Within HISS, P on N's site next to a vacancy of N in wurtzite GaN [P63mc] (net spin 0 μB at charge +1 and 1 μB at charge 0, in a metastable form at charge +1) (remark: such values missed their lab check) is found to have a 0 K emission peak width (FWHM) for capture of a VBM hole by the 0 charge state of 0.41 eV.
A Bi–C defect pair (Bi_{Si}–C_{i}) in c-Si (N↑ − N↓ equivalent to 0 μB at q = +1 and 1 μB at q = 0, higher-lying local minimum at q = 0) was studied in DD-r²SCAN (remark: such values missed their lab check), where its emission FWHM at 0 K for electron capture in charge state +1 equals 0.07 eV and its 0 K emission peak width (FWHM) for capture of a VBM hole by the 0 charge state equals 0.12 eV.
Ni incorporated on the La sublattice (Ni_{La}) in A-La2O3 (N↑ − N↓ equivalent to 2 μB at q = -1 and 1 μB at q = -2, higher-lying local minimum at q = -2) was studied in HISS (remark: it has rearranged away from the named sites; one vibration describes it poorly; the host also self-traps holes; such values missed their lab check), where its 0 K emission peak width (FWHM) for capture of a VBM hole by the -2 charge state equals 0.41 eV.
Within r2SCAN, Ag incorporated on the Si sublattice (Ag_{Si}) in 3C-SiC (N↑ − N↓ equivalent to 2 μB at q = +1 and 3 μB at q = 0) (remark: such values missed their lab check) is found to have an emission FWHM at 0 K for electron capture in charge state +1 of 0.29 eV.
A Lu–vacancy defect pair (Lu_{Hf}–Vac_{O}) in monoclinic HfO2 [P2_1/c] (O site type: 3 × Hf at mean 2.08 Å, spin polarization 1 μB at q = 0 and 0 μB at q = -1) was studied in r2SCAN (remark: the host also self-traps holes; such values missed their lab check), where its 0 K emission peak width (FWHM) for capture of a VBM hole by the -1 charge state equals 0.47 eV.
A native O interstitial (O_{i}) in C-type Y2O3 (N↑ − N↓ equivalent to 1 μB at q = -1 and 0 μB at q = -2) was studied in DD-r²SCAN (remark: one charge is never the lowest (negative U); the host also self-traps holes; such values missed their lab check), where its 0 K emission peak width (FWHM) for capture of a VBM hole by the -2 charge state equals 0.51 eV.
A C–vacancy defect pair (C_{O}–Vac_{O}) in sapphire (Al2O3) (N↑ − N↓ equivalent to 0 μB at q = +2 and 1 μB at q = +1, higher-lying local minimum at q = +1) was studied in HISS (remark: it has rearranged away from the named sites; a lower electronic state was found; such values missed their lab check), where its 0 K emission peak width (FWHM) for capture of a VBM hole by the +1 charge state equals 0.68 eV.
Pb incorporated on the Zr sublattice (Pb_{Zr}) in baddeleyite (ZrO2) (N↑ − N↓ equivalent to 0 μB at q = 0 and 1 μB at q = -1) was studied in HSE06 (remark: one charge is never the lowest (negative U); such values missed their lab check), where its emission FWHM at 0 K for electron capture in charge state 0 equals 0.61 eV.